Calculated properties

When the electron-attachment-induced fragmentation of vapor-phase GaHFCl into GaHF⁻ and neutral Cl is calculated with ωB97M-V//ωB97X-D3(BJ) (remark: not checked against measurements), the thermodynamic energy threshold E_thr at 0 K is 2.59 eV.
When the gas-phase dissociative electron attachment e⁻ + MoO2Cl(NEtMe) → MoO2Cl⁻ + NEtMe is calculated with PBE0-D3(BJ)//ωB97X-D3(BJ) (remark: not checked against measurements; a ground state's spin is unsure), the thermodynamic energy threshold E_thr at 0 K is 1.13 eV.
When the gas-phase dissociative electron attachment e⁻ + ZrMeCl2 → ZrCl2⁻ + CH3 is calculated with ωB97M-V//ωB97X-D3(BJ) (remark: not checked against measurements), the thermodynamic energy threshold E_thr at 0 K is 1.62 eV.
We ran ωB97M-V//ωB97X-D3(BJ) on Cl⁻ formation from gaseous AlH2Cl by electron-induced ion-pair dissociation, leaving AlH2⁺ (remark: not checked against measurements) and found that its thermodynamic energy threshold E_thr at 0 K is 8.59 eV.